First-principles data

amorphous HfO$_{2}$ with 6.7 OH/nm², tricarbonyl(cycloheptatriene)molybdenum adsorbed, lateral cell area 1.19 nm², under 10 Pa of gas
functional: transition-state theory on HSE06-D3(BJ)//r2SCAN+rVV10
remark: not checked against measurements; one patch of a glass that a learned potential made
log10 of the equilibrium fractional coverage by the intact molecule, ignoring reactions (250 °C): -1.8

TiN(111) terminated by a full O overlayer where the next N plane would sit, with one H per three O, (1,3-cyclohexadiene)(p-cymene)ruthenium adsorbed, lateral cell area 0.93 nm², under 10 Pa of gas
functional: transition-state theory on optB88-vdW//r2SCAN+rVV10
remark: not checked against measurements; crowded by its periodic images
log10 of the equilibrium fractional coverage by the intact molecule, ignoring reactions (250 °C): -0.8